Computed values

In-Ga-Zn oxide (amorphous, 5:1:6 metal atomic ratio), O atom (neighbours Zn at 1.95 Å (which has 4 O), Zn at 1.98 Å (4 O), Zn at 1.99 Å (3 O), Zn at 2.00 Å (4 O); 2.34 Å from the defect) at an O vacancy (charge 0; the missing O was bonded to 1 In and 3 Zn; nearest metals In at 1.5 Å, Zn at 1.8 Å, Zn at 1.9 Å, Zn at 2.6 Å and Zn at 3.0 Å), broadened by 1 eV, energy scale aligned to the experimental peak of ZnO by r²SCAN with half a core hole (remark: not checked against measurements; a learned potential made the glass) -> cross section at the 1st of 2 maxima in the O K-edge NEXAFS spectrum 1.35 Mb, O K-edge absorption cross section at the 2nd of 2 peaks 0.59 Mb
In-Ga-Zn oxide (amorphous, 1:3:6 metal atomic ratio), O atom (neighbours Zn at 1.91 Å (which has 3 O), Zn at 1.96 Å (5 O), In at 2.08 Å (4 O); 2.77 Å from the defect) at an O vacancy (charge 0; the missing O was bonded to 1 In, 1 Ga and 2 Zn; nearest metals Ga at 1.7 Å, Zn at 1.7 Å, Zn at 1.9 Å, In at 2.8 Å and Ga at 3.5 Å), broadened by 1 eV, energy scale aligned to the experimental peak of ZnO by r²SCAN with half a core hole (remark: not checked against measurements; a learned potential made the glass) -> cross section at the 1st of 3 maxima in the O K-edge NEXAFS spectrum 1.07 Mb, O K-edge absorption cross section at the 2nd of 3 peaks 0.53 Mb, absolute height of the 3rd of 3 oxygen K-edge absorption peaks 0.50 Mb
In-Ga-Zn oxide (amorphous, 1:2:1 metal atomic ratio), mean spectrum of 8 random O atoms, sample 2, generated by quenching, no defect introduced, smeared by 1 eV, energy axis anchored to the peak position measured for ZnO by r²SCAN with half a core hole (remark: not checked against measurements; a learned potential made the glass) -> cross section at the 1st of 2 maxima in the O K-edge NEXAFS spectrum 0.91 Mb, O K-edge absorption cross section at the 2nd of 2 peaks 1.01 Mb
amorphous In-Ga-Zn oxide (In:Ga:Zn = 4:2:3), O atom (neighbours Ga at 1.87 Å (which has 4 O), In at 2.22 Å (6 O), In at 2.32 Å (6 O)), defect-free, quenched sample 1, 1 eV broadening, energy scale calibrated to ZnO's measured peak by LAK with a full core hole on r²SCAN geometries (remark: not checked against measurements; a learned potential made the glass) -> cross section at the 1st of 2 maxima in the O K-edge NEXAFS spectrum 1.06 Mb, O K-edge absorption cross section at the 2nd of 2 peaks 0.87 Mb
amorphous InGaZnO$_4$ (a-InGaZnO$_4$), O atom (neighbours In at 2.05 Å (which has 6 O), In at 2.12 Å (5 O), In at 2.13 Å (6 O)), sample 6, generated by quenching, no defect introduced, smeared by 1 eV, energy axis anchored to the peak position measured for ZnO by r²SCAN with half a core hole (remark: not checked against measurements; a learned potential made the glass) -> cross section at the 1st of 3 maxima in the O K-edge NEXAFS spectrum 1.16 Mb, O K-edge absorption cross section at the 2nd of 3 peaks 0.94 Mb, absolute height of the 3rd of 3 oxygen K-edge absorption peaks 0.44 Mb
amorphous In-Ga-Zn oxide (In:Ga:Zn = 5:1:3), O atom (neighbours Zn at 1.98 Å (which has 4 O), Zn at 1.99 Å (4 O), In at 2.24 Å (6 O), In at 2.38 Å (6 O)), defect-free, quenched sample 1, 1 eV broadening, energy scale calibrated to ZnO's measured peak by LAK with a full core hole on r²SCAN geometries (remark: not checked against measurements; a learned potential made the glass) -> cross section at the 1st of 4 maxima in the O K-edge NEXAFS spectrum 0.91 Mb, O K-edge absorption cross section at the 2nd of 4 peaks 0.87 Mb, absolute height of the 3rd of 4 oxygen K-edge absorption peaks 0.81 Mb, O K-edge XAS peak cross-section (peak 4 of 4) 0.40 Mb
In-Ga-Zn oxide (amorphous, 4:1:1 metal atomic ratio), O atom (neighbours In at 2.05 Å (which has 5 O), In at 2.11 Å (6 O), In at 2.22 Å (6 O)), sample 2, generated by quenching, no defect introduced, smeared by 1 eV, energy axis anchored to the peak position measured for ZnO by LAK with a full core hole on r²SCAN geometries (remark: not checked against measurements; a learned potential made the glass) -> cross section at the 1st of 3 maxima in the O K-edge NEXAFS spectrum 0.89 Mb, O K-edge absorption cross section at the 2nd of 3 peaks 0.73 Mb, absolute height of the 3rd of 3 oxygen K-edge absorption peaks 0.34 Mb
amorphous In-Ga oxide (In:Ga = 3:1), O atom (neighbours In at 2.11 Å (which has 5 O), In at 2.11 Å (6 O), In at 2.22 Å (6 O)), defect-free, quenched sample 4, 1 eV broadening, energy scale calibrated to ZnO's measured peak by r²SCAN with half a core hole (remark: not checked against measurements; a learned potential made the glass) -> cross section at the 1st of 2 maxima in the O K-edge NEXAFS spectrum 1.31 Mb, O K-edge absorption cross section at the 2nd of 2 peaks 0.90 Mb
amorphous In-Ga-Zn oxide (In:Ga:Zn = 1:1:2), O atom (neighbours Ga at 1.80 Å (which has 4 O), Zn at 1.96 Å (4 O), Zn at 1.96 Å (4 O)), defect-free, quenched sample 2, 1 eV broadening, energy scale calibrated to ZnO's measured peak by r²SCAN with half a core hole (remark: not checked against measurements; a learned potential made the glass) -> cross section at the 1st of 3 maxima in the O K-edge NEXAFS spectrum 1.36 Mb, O K-edge absorption cross section at the 2nd of 3 peaks 0.64 Mb, absolute height of the 3rd of 3 oxygen K-edge absorption peaks 0.56 Mb
amorphous Ga2O3, O atom (neighbours Ga at 1.87 Å (which has 5 O), Ga at 1.96 Å (5 O), Ga at 1.97 Å (5 O)), defect-free, quenched sample 2, 1 eV broadening, energy scale calibrated to ZnO's measured peak by LAK with a full core hole on r²SCAN geometries (remark: not checked against measurements; a learned potential made the glass) -> cross section at the 1st of 4 maxima in the O K-edge NEXAFS spectrum 1.37 Mb, O K-edge absorption cross section at the 2nd of 4 peaks 0.73 Mb, absolute height of the 3rd of 4 oxygen K-edge absorption peaks 0.74 Mb, O K-edge XAS peak cross-section (peak 4 of 4) 0.48 Mb
In-Ga-Zn oxide (amorphous, 2:1:2 metal atomic ratio), O atom (neighbours Zn at 1.95 Å (which has 4 O), In at 2.09 Å (6 O), In at 2.16 Å (6 O), In at 2.26 Å (6 O)), sample 2, generated by quenching, no defect introduced, smeared by 1 eV, energy axis anchored to the peak position measured for ZnO by r²SCAN with half a core hole (remark: not checked against measurements; a learned potential made the glass) -> cross section at the 1st of 2 maxima in the O K-edge NEXAFS spectrum 1.05 Mb, O K-edge absorption cross section at the 2nd of 2 peaks 1.10 Mb
amorphous In-Zn oxide (In:Zn = 1:1), O atom (neighbours Zn at 2.01 Å (which has 4 O), Zn at 2.05 Å (4 O), In at 2.18 Å (6 O), In at 2.19 Å (6 O)), defect-free, quenched sample 1, 1 eV broadening, energy scale calibrated to ZnO's measured peak by r²SCAN with a full core hole (remark: not checked against measurements; a learned potential made the glass) -> cross section at the 1st of 2 maxima in the O K-edge NEXAFS spectrum 0.94 Mb, O K-edge absorption cross section at the 2nd of 2 peaks 1.03 Mb